First-principles data

With rev-vdW-DF2//r²SCAN+rVV10, we obtain for the reaction O-H* + HfCpCl3 → O-Hf(C5H5)Cl2* + HCl (HfCpCl3 = trichloro(cyclopentadienyl)hafnium) at a full inhibitor layer of bis(dimethylamino)dimethylsilane (bound by SiMe2(NMe2)2 + H* → SiC4H12N* + C2H7N; 1.7 per nm²) on amorphous HfO₂ with 6.7×10¹⁴ OH/cm² (simulation cell cross-section 1.19 nm²) (remark: not checked against measurements; from a constrained structure, not a true saddle; one patch of a glass that a learned potential made; the top may be a constrained point on the way into the layer) a transition-state energy relative to the separated reactants of 0.04 eV and a ΔE_TS = E_TS(with inhibitor) − E_TS(without inhibitor), best site on each surface of 0.99 eV.

Calculations on the reaction Hf(NMe2)4 → C8H23HfN4* + H* (by C-H scission; Hf(NMe2)4 = tetrakis(dimethylamido)hafnium) at a full inhibitor layer of pentanenitrile (bound by BuCN → C5H8N* + ½ H2; 2.7 per nm²) on clean W(110) surface (simulation cell cross-section 1.48 nm²) with optB88-vdW//r²SCAN+rVV10 (remark: not checked against measurements) yield a transition-state energy relative to the separated reactants of 0.06 eV, a barrier height measured from the adsorbed state of 1.14 eV and a ΔE_TS = E_TS(with inhibitor) − E_TS(without inhibitor), best site on each surface of 2.99 eV.

With rev-vdW-DF2//r²SCAN+rVV10, we obtain for the reaction Ru(EtCp)2 → C14H17Ru* + H* (by C-H scission; Ru(EtCp)2 = bis(ethylcyclopentadienyl)ruthenium) at a full inhibitor layer of 1,2-ethanedithiol (bound by ethanedithiol → C2H5S2* + ½ H2; 6.1 per nm²), less one molecule per cell, on bare Cu(111) (1.48 nm² cell) (remark: not checked against measurements; the inhibitors move aside, over an unknown barrier; the reference layer relaxed to a lower form) a transition-state energy relative to the separated reactants of 1.17 eV, a barrier height measured from the adsorbed state of 1.92 eV, a ΔE_TS = E_TS(with inhibitor) − E_TS(without inhibitor), best site on each surface of 0.83 eV and a reaction energy from the separated reactants to the adsorbed products of 0.95 eV.

Calculations on the reaction Ru(EtCp)2 → C14H17Ru* + H* (by C-H scission; Ru(EtCp)2 = bis(ethylcyclopentadienyl)ruthenium) at a full inhibitor layer of benzenethiol (bound by PhSH → C6H5S* + ½ H2; 1.9 per nm²) on clean Ru(0001) surface (simulation cell cross-section 1.57 nm²) with r²SCAN+rVV10 (remark: not checked against measurements; the inhibitors move aside, over an unknown barrier) yield a transition-state energy relative to the separated reactants of 0.41 eV, a barrier height measured from the adsorbed state of 1.21 eV, a ΔE_TS = E_TS(with inhibitor) − E_TS(without inhibitor), best site on each surface of 2.70 eV and a reaction energy from the separated reactants to the adsorbed products of 0.16 eV.